First-principles data

Calculations on orthorhombic Mo-Co-Rh compound Mo2Co5Rh (space group Amm2, #38) with PBEsol yield a ΔE_f of -0.11 eV per atom. Calculations on monoclinic magnesium manganese chloride (MgMn2Cl6) (space group C2/m, #12) with r2SCAN+rVV10 (remark: not the ground state) yield a ΔE_f of -1.87 eV per atom. With LDA, we obtain for trigonal magnesium cadmium mercury sulfide (MgCd2HgS4) (space group P3m1, #156) a ΔE_f of -0.79 eV per atom. With r2SCAN, we obtain for Nb4AlN3 (space group P63/mmc) a ΔE_f of -0.98 eV per atom. Calculations on MgHgCdS3 (space group P3m1) with LDA (remark: doubtful: it includes the strain energy of another functional's geometry) yield a ΔE_f of -0.81 eV per atom. With PET-OMat-S (machine-learned potential), we obtain for tetragonal Ta-Nb-Co-Al compound TaNbCo2Al4 (space group P-4m2, #115) a ΔE_f of -0.22 eV per atom. Calculations on rhombohedral In2CO (space group R-3m, #166) with MACE-MPA-0 (machine-learned potential) yield a ΔE_f of -0.04 eV per atom. With r2SCAN, we obtain for monoclinic magnesium cadmium zinc sulfide (Mg2Cd2ZnS5) (space group Cm, #8) (remark: doubtful: it includes the strain energy of another functional's geometry) a ΔE_f of -1.17 eV per atom. With r2SCAN, we obtain for Sc4Ag2TlAl (space group R-3m) a ΔE_f of -0.38 eV per atom. Calculations on cubic magnesium zirconium nitride (MgZr3N4) (space group Pm-3m, #221) with HSE06 yield a ΔE_f of -1.70 eV per atom. With MACE-MPA-0 (machine-learned potential), we obtain for monoclinic Fe-Co-Ni compound FeCoNi4 (space group C2/m, #12) a ΔE_f of -0.04 eV per atom. Calculations on BaAu (space group Pm-3m) with r2SCAN+D3(BJ) (remark: doubtful: it includes the strain energy of another functional's geometry) yield a ΔE_f of -0.75 eV per atom.